Computed values

Within CCSD(T)//ωB97X-D3(BJ), the gas-phase dissociative ionization e⁻ + CH2NMe2 → NMe2 + CH2⁺ + 2 e⁻ (parent molecule: dimethylaminomethyl radical) (remark: not checked against measurements) is found to have a thermochemical onset at 0 K of 14.42 eV.
the gas-phase dissociative ionization e⁻ + Ru(EtCp)Et(CO)2 → Ru(EtCp)(CO)2⁺ (rearranged) + C2H5 + 2 e⁻ was studied in r2SCAN-D4//ωB97X-D3(BJ) (remark: not checked against measurements), where its thermochemical onset at 0 K equals 8.80 eV.
Within ωB97M-V//ωB97X-D3(BJ), the gas-phase dissociative electron attachment e⁻ + CoH(CO) → Co(CO)⁻ + H (remark: not checked against measurements; unsure, as CCSD(T) disagrees; spin-contaminated) is found to have a thermochemical onset at 0 K of 2.45 eV.
the gas-phase dissociative ionization e⁻ + SeH(SMe) → Se(SMe)⁺ + H + 2 e⁻ was studied in PBE0-D3(BJ)//ωB97X-D3(BJ) (remark: not checked against measurements), where its thermochemical onset at 0 K equals 11.18 eV.
Within r2SCAN-D4//ωB97X-D3(BJ), the capture of a free electron by vapor-phase CrO2Cl(NH2) with dissociation to CrO2Cl⁻ + NH2 (remark: not checked against measurements; the double hybrid and the other functionals disagree) is found to have a thermochemical onset at 0 K of 0.04 eV.
dissociative ionization of gaseous SnHBr into SnBr + H⁺ + 2 e⁻ by electron impact was studied in PBE0-D3(BJ)//ωB97X-D3(BJ) (remark: not checked against measurements), where its thermochemical onset at 0 K equals 16.04 eV.
the gas-phase ion-pair formation e⁻ + Zr(NHMe)(OMe)3 → Zr(OMe)3⁺ + NHMe⁻ + e⁻ was studied in ωB97M-V//ωB97X-D3(BJ) (remark: not checked against measurements), where its thermochemical onset at 0 K equals 9.35 eV.
Within CCSD(T)//ωB97X-D3(BJ), the gas-phase dissociative electron attachment e⁻ + AlMe2(O2CH) → AlMe2⁻ + O2CH (remark: not checked against measurements) is found to have a thermochemical onset at 0 K of 5.20 eV.
the gas-phase dissociative ionization e⁻ + cyclopentanone → C5H7O (SMILES O=C1[CH]CCC1) + H⁺ + 2 e⁻ was studied in r2SCAN-D4//ωB97X-D3(BJ), where its thermochemical onset at 0 K equals 17.22 eV.
the gas-phase dissociative electron attachment e⁻ + Si(NH2)(NMe2)3 → Si(NMe2)3⁻ + NH2 was studied in r2SCAN-D4//ωB97X-D3(BJ) (remark: not checked against measurements), where its thermochemical onset at 0 K equals 3.52 eV.
the gas-phase dissociative electron attachment e⁻ + GaCl2(NHtBu) → GaCl(NHtBu) + Cl⁻ was studied in r2SCAN-D4//ωB97X-D3(BJ) (remark: not checked against measurements), where its thermochemical onset at 0 K equals 0.69 eV.
Within ωB97M-V//ωB97X-D3(BJ), the gas-phase dissociative ionization e⁻ + Ti(O)H2 → TiH2 + O⁺ + 2 e⁻ (remark: not checked against measurements) is found to have a thermochemical onset at 0 K of 20.51 eV.